{"formula": "MoN", "sg": "Pnma, orthorhombic", "case": "Pd incorporated on the N sublattice (Pd_{N})", "xc": "r2SCAN", "q_Bader(Pd) [e]": -0.78, "magnetic moment on the Pd atom [μ_B]": 0, "relaxation volume [Å^3]": 13.4, "shortest Pd-Mo interatomic distance [Å]": 2.39, "shortest Pd-N interatomic distance [Å]": 2.83}
{"formula": "Pd-for-W substitution in amorphous W₆₄B₂₀N₁₆", "case": "mean over sites", "xc": "r2SCAN", "remark": "a learned potential made the glass", "net atomic charge of Pd from Bader analysis [e]": -0.41, "QTAIM atomic volume of Pd [Å^3]": 15.1, "local magnetic moment of Pd [μ_B]": 0, "nearest-neighbour distance from Pd [Å]": 2.23}